{"formula": "orthorhombic HfSi2", "sg": "Cmcm", "case": "freestanding (110) thin film (t = 0.47 nm), atomic layers: 8, termination: Si on both faces, as-cut spacing to next Si layer: 0.38 Å, temperature: 300 K, transport direction: [1-10]", "xc": "r2SCAN", "remark": "not checked against measurements", "ballistic conductance per unit width G/W [G₀/nm]": 1.80, "Sharvin conductance per unit area [×10¹⁵ S/m²]": 0.294, "bulk-normalized ballistic conductance per area": 1.21, "σ/σ_bulk in the constant relaxation time approximation with τ = τ_bulk": 0.992}
{"formula": "ligand redistribution TaH2F3(g) + BH3(g) → TaH3F2(g) + BH2F(g)", "xc": "r2SCAN-D4//ωB97X-D3(BJ)", "remark": "not checked against measurements", "ΔH_rxn at 298 K [kJ mol⁻¹]": 29.8}